Simulation summary

At the RPBE level, interstitial B at the Σ11 (113)[1-10] symmetric tilt grain boundary in L12 Al3Sc (one solute atom per 1.11 nm²) (remark: not checked against measurements) shows a segregation energy for the energetically preferred site, interstitial solute in bulk Al3Sc as reference (negative = stable segregation) of -1.29 eV.